{"formula": "sapphire (aluminum(III) oxide)", "case": "substitutional Cr on the Al site (Cr_{Al}), charge 0, spin 3/2, about C3 symmetry, nucleus: Al with 6 O at 1.85 to 1.99 Å, 2.64 Å from the atom with the most spin", "xc": "r2SCAN on HSE06 geometries", "remark": "the isotropic part lacks core polarization", "isotropic hyperfine parameter a for ²⁷Al [MHz]": 0.54, "axial hyperfine coupling constant b of ²⁷Al with A∥ = a + 2b [MHz]": 0.94}